First-principles data

Si2CGe [R3m], neutral Ge antisite on the Si site (next to 1 C), 28-atom cell; r2SCAN meta-GGA; density of states within about 0.4 eV of the Fermi level 0.083 states/eV per atom
Ag3Cd [P6_3/mmc], neutral vacancy on the Ag sublattice, 24-atom cell; r2SCAN meta-GGA (remark: doubtful); density of states within about 0.4 eV of the Fermi level 0.316 states/eV per atom
ScRu2 [P63/mmc], Hf substituting for Sc, 8.33% Hf; DFT (PBE); density of states within about 0.4 eV of the Fermi level 1.051 states/eV per atom
IrSn2 [Fm-3m], Cd substituting for Sn, 1 in 16; DFT (PBE); density of states within about 0.4 eV of the Fermi level 0.457 states/eV per atom
ordered Hf0.75Ti0.25N [Pm-3m], Ti-site Zr, 1 in 4; AM05; density of states within about 0.4 eV of the Fermi level 0.352 states/eV per atom
NbMo3S8 [Pmm2]; PBE+D3(BJ); density of states within about 0.4 eV of the Fermi level 0.239 states/eV per atom
WTiRu2O8 [Cmm2], O-site F (site 1 of 4), 6.25% F; DFT (PBE) (remark: doubtful: the average over energy may be far from the value at the Fermi level itself, and can even change the other way); density of states within about 0.4 eV of the Fermi level 0.367 states/eV per atom
α-ZrSi [Pnma], Zr-site Nb, under -0.75% of biaxial strain in the (010) plane, 6.25% Nb; DFT (PBEsol); density of states within about 0.4 eV of the Fermi level 0.326 states/eV per atom